First-principles data

formula  symmetry  case  theory  result
FeGeHf  P-62m, hexagonal  -2% biaxial strain in the (10-10) plane  PET-MAD-S 1.6 (machine-learned potential)  strain energy per atom 11.65 meV/atom; ⟨σ_∥⟩ (tension positive) -6.431 GPa
Ca2Cl7Rb3  I4/mmm, tetragonal  -2% biaxial strain in the (110) plane  PET-MAD-S 1.6 (machine-learned potential)  strain energy per atom 3.150 meV/atom; ⟨σ_∥⟩ (tension positive) -0.796 GPa
sinoite (N2OSi2)  -  +3% biaxial strain in the (100) plane  CHGNet 0.3.0 (machine-learned potential)  strain energy per atom 18.35 meV/atom; ⟨σ_∥⟩ (tension positive) 7.794 GPa
FeNdNi4  P-6m2, hexagonal  -3.6% uniaxial strain along [0001]  MACE-MPA-0 (machine-learned potential)  strain energy per atom 11.78 meV/atom; uniaxial tensile stress (negative in compression) -7.274 GPa
C5Ti8  R-3m, rhombohedral  -2.25% biaxial strain in the (0001) plane  MACE-MPA-0 (machine-learned potential)  strain energy per atom 16.24 meV/atom; ⟨σ_∥⟩ (tension positive) -9.599 GPa
FeNi  C2/m, monoclinic  +1.6% uniaxial strain along [001]  PET-OMat-S (machine-learned potential)  strain energy per atom 1.955 meV/atom; uniaxial tensile stress (negative in compression) 3.523 GPa
LaSbTe  P4/nmm, tetragonal  -1.6% biaxial strain in the (110) plane  PET-OMat-S (machine-learned potential)  strain energy per atom 6.397 meV/atom; ⟨σ_∥⟩ (tension positive) -2.132 GPa
TiFeO3  R3c  +2.25% biaxial strain in the (0001) plane, other dimensions held  PET-OMat-S (machine-learned potential)  strain energy per atom 12.78 meV/atom; ⟨σ_∥⟩ (tension positive) 8.002 GPa